Computed values

a mean-field microkinetic model on r2SCAN+rVV10//rev-vdW-DF2 (worse than guessing on published processes) predicts that thermal ALD of NiSi on Ni/Si-terminated NiSi(010) (axes b < a < c) from NiCp(NO), then SiH4 (doses: 10 Pa for 2 s then 100 Pa for 10 s, with 5 s purges) (remark: this model missed its lab check; growth from the precursor alone may be false; the model has no sink for the precursor's carbon, so any that stays limits growth; no growth of NiSi, with solid Si3N4 favoured; that may be false, as this functional puts deposition too far uphill) has a net areal density of Ni atoms added per cycle at 400 °C of 0.00 atoms/nm² and a net areal density of Si atoms added per cycle at 400 °C of 0.0056 atoms/nm². a mean-field microkinetic model on r2SCAN+rVV10//rev-vdW-DF2 (worse than guessing on published processes) gives thermal ALD of Ni on Ni(111) from Ni(CO)4, then NH3 (doses: 10 Pa for 2 s then 100 Pa for 10 s, with 5 s purges) (remark: this model missed its lab check; the model has no sink for the precursor's carbon, so any that stays limits growth; saturation is unsure, as dense layers rebuild the surface; unlimited, CVD-like growth from an endless supply of gas) a net areal density of Ni atoms added per cycle at 300 °C of 64000 atoms/nm² and a net areal density of Ni atoms added per cycle at 400 °C of 160000 atoms/nm².